Computed values

- GaCoF6 in R-3, +0.75% strain applied along the [0001] axis: CHGNet 0.3.0 (machine-learned potential) volume 12.4 Å³ per atom
- LiIrNiGa in F-43m: PET-OMat-S (machine-learned potential) ΔH_f -0.37 eV atom⁻¹
- RuIr3 in Pm-3m: WC (remark: doubtful) ⟨v_F⟩ 6.628 10⁵ m/s
- C4H8N10O8 in P-1: HSE06+BSE E_B of the lowest-lying direct exciton 2.168 eV, E_X (lowest bright state) 2.202 eV
- Ni3RhPt4 in I4/mmm: DFT (PBEsol) ΔH_f -0.06 eV atom⁻¹
- CaCu2Se2 in P-3m1: SevenNet-0 (machine-learned potential) shear modulus (VRH average) 13.01 GPa, Hill-averaged Young's modulus 36.42 GPa, elastic modulus C11 88.52 GPa, elastic modulus C12 47.53 GPa, elastic modulus C13 43.37 GPa, elastic modulus C33 98.23 GPa
- Pu4SeS3 in Pm-3m: DFT-LDA volume 20.9 Å³ per atom
- Sn4HfS4Se6 in P3m1: r2SCAN+D3(BJ) hole effective mass m_h* harmonically averaged over directions 0.631 m_e